Computed values

Compound & Case & Theory & Remark & Stable charge with the Fermi level at the VBM of 4H-SiC [e] & Stable charge with the Fermi level at the CBM of 4H-SiC [e] \\
\hline
near-interface H interstitial in the nitrided SiO$_{2}$/4H-SiC(11$\bar{2}$0) stack & depth of 2.3 Å in amorphous SiO$_{2}$ from interface 1, 1 N neighbor(s) in charge state +1, 1 Si neighbor(s) in charge state -1 & DFT-HSE06 & one site in one model; shallow levels aren't counted; its depth differs with its charge & 1 & -1 \\
interstitially incorporated H close to where the Al$_{2}$O$_{3}$ film meets the 4H-SiC(0001) substrate & 2.5 Å into the 4H-SiC from interface 2, the C face, (000-1), of 4H-SiC against Al2O3, bonded to 1 C + 1 Si at charge +1, bonded to 1 C at charge -1 & HISS & one site in one model; shallow levels aren't counted & 1 & -1 \\